First-principles data

compound	case	theory	remark	result
tetragonal (P42/nmc) HfO2 with La on 12.5% of the cation sites and compensating vacancies on 3.12% of the O sites, with the dopants clustered on neighbouring sites	stress-free, Hf28La4O62 cell	HSE06 on r2SCAN+rVV10 geometries	not checked against measurements; the tetragonal cell is distorted, and is tetragonal only on average	calculated bandgap energy (counting any defect levels) 5.67 eV
Si/Ce co-doped orthorhombic Pbcn Hf0.5Zr0.5O2 with 3.12% Si and 3.12% Ce on the cation sites	stress-free, Hf15Zr15SiCeO64 SQS supercell, one configuration	HSE06 on r2SCAN+rVV10 geometries	not checked against measurements	calculated bandgap energy (counting any defect levels) 4.27 eV
polar orthorhombic (Pca21) HfO2 with Ce on 12.5% of the cation sites	clamped to the polar phase's (001) plane at -2% biaxial strain, in its own lowest orientation, one quasi-random Hf28Ce4O64 cell	HSE06 on r2SCAN+rVV10 geometries	not checked against measurements	calculated bandgap energy (counting any defect levels) 3.92 eV
Ca/Ta co-substituted Pca2₁ ZrO2 (Ca on 6.25% of cation sites, Ta on 12.5% of cation sites)	no applied stress, one quasirandom Zr26Ta4Ca2O64 supercell, single-domain homogeneous reversal, Pbcm-mediated, O crossing from one side of the cation planes to the other	HSE06 on r2SCAN+rVV10 geometries	-	calculated bandgap energy (at the transition state) 4.78 eV